Calculated properties

Compound, Case, Functional, Remark, BDE at 0 K [eV]
unimolecular gas-phase decomposition of B(OH) to B + OH, -, ωB97M-V//ωB97X-D3(BJ), not checked against measurements, 6.85
gas-phase dissociation InMe(CF3) → In(CF3) + CH3, -, ωB97M-V//ωB97X-D3(BJ), not checked against measurements, 0.97
gas-phase dissociation α-terpinene → C7H9 (SMILES CC1=CC=[C]CC1) + iPr, "parent molecule: 1-isopropyl-4-methyl-1,3-cyclohexadiene", CCSD(T)//ωB97X-D3(BJ), not checked against measurements, 4.28
gas-phase dissociation WCp(CO)2(NO) → WCp(CO)2 + NO, -, B2GP-PLYP-D3(BJ)//ωB97X-D3(BJ), not checked against measurements; a ground state's spin is unsure, 4.74
unimolecular gas-phase decomposition of Mg(NCO)2 to Mg(NCO) + NCO, -, PBE0-D3(BJ)//ωB97X-D3(BJ), not checked against measurements, 4.59
dissociation of MoCl3 into MoCl2 and Cl in the gas phase, -, PBE0-D3(BJ)//ωB97X-D3(BJ), not checked against measurements, 3.95
"gas-phase dissociation Ru(C4H6)(CO) → Ru(CO) + 1,3-C4H6", ligand: butadiene, ωB97M-V//ωB97X-D3(BJ), not checked against measurements, 2.47
gas-phase dissociation triaz → (CH3)2CHNN + NiPr, "parent molecule: the neutral radical of the 1,3-diisopropyltriazenido ligand", PBE0-D3(BJ)//ωB97X-D3(BJ), not checked against measurements, 1.85
the gas-phase dissociation CH2BrI → CHBrI + H, -, r²SCAN-D4//ωB97X-D3(BJ), not checked against measurements, 3.87
gas-phase dissociation GeMeCl3 → GeMeCl2 + Cl, -, PBE0-D3(BJ)//ωB97X-D3(BJ), not checked against measurements, 3.97
unimolecular gas-phase decomposition of SiH2(OH)2 to SiH2(OH) + OH, -, PBE0-D3(BJ)//ωB97X-D3(BJ), not checked against measurements, 5.36
dissociation of HNO into NH and O in the gas phase, -, ωB97M-V//ωB97X-D3(BJ), not checked against measurements, 5.09
unimolecular gas-phase decomposition of W(CO)3(N2) to W(CO)3 + N2, -, B2GP-PLYP-D3(BJ)//ωB97X-D3(BJ), not checked against measurements, 1.12
dissociation of SiH2(NCO) into SiH(NCO) and H in the gas phase, -, CCSD(T)//ωB97X-D3(BJ), not checked against measurements, 2.51
dissociation of WFCl3 into WFCl2 and Cl in the gas phase, -, r²SCAN-D4//ωB97X-D3(BJ), not checked against measurements, 3.96
the gas-phase dissociation SnF(OH)2 → Sn(OH)2 + F, -, CCSD(T)//ωB97X-D3(BJ), not checked against measurements, 2.86